Computed values

At the DFT (r2SCAN) level, an extra W atom in amorphous SiO2 (charge 0, mean over cells) (remark: a learned potential made the glass) shows a Q_Bader(W) at the initial minimum of the migration path of 1.25 e, an initial-state total magnetic moment for migration of 1.5 Bohr magnetons, a distance from W to its nearest atom at the start of migration of 1.81 Å and a host strain energy at the start of the migration path of 11.15 eV.

At the DFT (r2SCAN) level, Wᵢ in NiSi₂ (Fm3̄m) shows a net Bader charge of tungsten of 0.13 e, a W magnetic moment of 0 Bohr magnetons, a relaxation volume of 14.8 Å^3, a closest W-Si contact of 2.49 Å and a closest W-Ni contact of 2.77 Å.

According to r2SCAN on r2SCAN+rVV10 geometries, a W atom (in C5O5W; bonded to 5 C, and to 2 Cu of the surface) of the adsorbed product of the step W(CO)6 → W(CO)5* + CO* on clean Cu(111) (surface coverage 1.14 nm⁻²) (remark: the product may have lower forms) has a ground-state q_Bader(W) of 1.41 e, a final-state partial charge on W from Bader analysis, including the charge of the core hole of 1.07 e and a Bader electrons gained by the adsorbate upon core-hole creation (overestimates the charge transfer) of 0.88.

At the r2SCAN on r2SCAN+rVV10 geometries level, a surface W atom (bonded to H and 10 W, and to C of the adsorbate; level with the adsorbate-free surface's top heavy atom) beside intact adsorbed Pt(MeCp)Me3 on clean W(110) (surface coverage 0.88 nm⁻²) (remark: partly dissociated, with a bond stretched by over 18%; at best metastable, as a reacted form is lower) shows a ground-state q_Bader(W) of 0.15 e and a final-state partial charge on W from Bader analysis, including the charge of the core hole of -0.44 e.

According to r2SCAN on r2SCAN+rVV10 geometries, a W atom (in F5W; bonded to 5 F, and to 2 Ge of the surface) of reacted WF6 (split into F5W (on Ge and Si) and F (on Si)) on bare Si0.5Ge0.5(100), with buckled dimers (p(2×2)) (coverage 0.82 per nm²) (remark: one random arrangement of the alloy; other products may be lower; less sure, as electrons probably drifted into a level that the hole pulls down) has a final-state partial charge on W from Bader analysis, including the charge of the core hole of 2.23 e and a Bader electrons gained by the adsorbate upon core-hole creation (overestimates the charge transfer) of 1.06.

At the DFT (r2SCAN) level, an extra W atom in amorphous Ni50Zr50 (relaxed from the largest voids, mean over sites) (remark: a learned potential made the glass) shows a QTAIM charge of W at the equilibrium position of -0.88 e, a V_Bader(W) at the energy minimum of 22.3 Å^3, a magnetic moment of W at its equilibrium site of 0 Bohr magnetons and a nearest-neighbor distance of W in the relaxed structure of 2.48 Å.

At the DFT (r2SCAN) level, W interstitial in a-In₂O₃ (+6 charge state, average over supercells) (remark: a learned potential made the glass) shows a Q_Bader(W) at the initial minimum of the migration path of 3.11 e, an initial-state total magnetic moment for migration of 0.0 Bohr magnetons, a distance from W to its nearest atom at the start of migration of 1.77 Å and a host strain energy at the start of the migration path of 11.53 eV.

At the DFT (r2SCAN) level, W on Zr's site in amorphous Cu50Zr50 (mean over sites) (remark: a learned potential made the glass) shows a W Bader charge of -0.76 e, an atomic volume of W from Bader analysis of 23.0 Å^3, an atomic magnetic moment of W of 0 Bohr magnetons and a NN distance around W of 2.73 Å.

At the DFT (r2SCAN) level, W interstitial in a-HfAl₂O₅ (+4 charge state, average over supercells) (remark: a learned potential made the glass; a saddle is unconfirmed) shows a Bader charge of tungsten (W) at the saddle point of the diffusion hop of 2.24 e, a total magnetic moment at the transition state of migration of 0.0 Bohr magnetons, a distance between W and the closest neighboring atom in the activated state of migration of 1.83 Å and an E_strain(TS) of the amorphous host, migration of 16.02 eV.

According to r2SCAN on r2SCAN+rVV10 geometries, a W atom (in a molecule with no bond to the surface; bonded to 4 N) of intact adsorbed W(NtBu)2(NMe2)2 on β-Si₃N₄(0001) surface with 6.0 NH₂ and 6.0 NH groups per nm² (surface coverage 0.67 nm⁻²) has a ground-state q_Bader(W) of 2.41 e, a final-state partial charge on W from Bader analysis, including the charge of the core hole of 2.14 e and a Bader electrons gained by the adsorbate upon core-hole creation (overestimates the charge transfer) of 0.05.

According to r2SCAN on r2SCAN+rVV10 geometries, a W atom (bonded to 5 Cl, and to N of the surface) of intact adsorbed WCl5 on bare TiN(100) (coverage 0.86 per nm²) has a ground-state q_Bader(W) of 1.74 e, a final-state partial charge on W from Bader analysis, including the charge of the core hole of 1.31 e, a ground-state local spin moment of W of 1.08 Bohr magnetons, a local spin moment m_s(W) with the core hole present of 0.00 Bohr magnetons and a Bader electrons gained by the adsorbate upon core-hole creation (overestimates the charge transfer) of 1.24.

According to DFT (r2SCAN), an extra W atom in organosilicate glass (SiCOH) with one methyl group to three Si (+1 charge state, average over supercells) (remark: the glass is a bond-switching model) has a Q_Bader(W) at the initial minimum of the migration path of 1.61 e, an initial-state total magnetic moment for migration of 2.3 Bohr magnetons, a distance from W to its nearest atom at the start of migration of 1.68 Å and a host strain energy at the start of the migration path of 7.29 eV.

At the DFT (r2SCAN) level, a W atom (bonded to 2 O at 2.08 to 2.11 Å and 8 W at 2.74 to 3.40 Å; 2.4 Å from the defect's centre; in the electrode's outer plane that the polarization points towards) at an O vacancy (2.1 Å into the orthorhombic Hf0.5Zr0.5O2 from the electrode's outer plane that the polarization points towards) in a stack of o-phase Hf₀.₅Zr₀.₅O₂ with W(001) top and bottom electrodes and 6.0 added O per nm² (remark: one small model of the interface; the stack has a lower, rebuilt form) shows a q_Bader(W) in the ground state of 0.68 e.

At the DFT (r2SCAN) level, the (C_S + Mo_W) complex in tungstenite (WS₂) (P6₃/mmc) (2H polytype, at the measured lattice, charge 0, atom: W with 1 C at 2.02 Å and 5 S at 2.41 to 2.43 Å, 2.0 Å from the defect) shows a W Bader charge q (ground state) of 1.46 e and a Bader charge difference Δq of W (defective minus pristine crystal) of 0.08 e.

At the DFT (r2SCAN) level, W on Hf's site next to a vacancy of O in HfZrO4 (Pc) (polar orthorhombic phase, Hf and Zr in alternate (001) planes, charge -2, on the O site with 2 Zr at 2.04 to 2.16 Å and 1 Hf at 2.13 Å, atom: W with 5 O at 2.04 to 2.36 Å and 1 Zr at 2.70 Å, part of the defect) shows a W Bader charge q (ground state) of 0.98 e.

According to DFT (r2SCAN), an extra W atom in amorphous fluorosilicate glass (SiOF) with 7% F (+1 charge state, average over supercells) (remark: the glass is a bond-switching model) has a Q_Bader(W) at the initial minimum of the migration path of 1.44 e, an initial-state total magnetic moment for migration of 3 Bohr magnetons, a distance from W to its nearest atom at the start of migration of 1.87 Å and a host strain energy at the start of the migration path of 7.05 eV.